Simulation summary

We ran r²SCAN+DMFT at 600 K with a fixed double counting on Li3Co4Ni3Ga8 (space group Cmmm) (double counting: fixed, bands: r2scan, kelvin: 600) and found that its magnetic-ion contribution to the states at the poorer edge of the DMFT gap (0 if there is no gap or a wide band sets it) is 0.00 %.
When Ga$_5$Co$_4$Mn$_3$ (space group No. 10) is calculated with DFT (r2SCAN), the shear modulus G is 63 GPa and the tensile modulus is 162 GPa.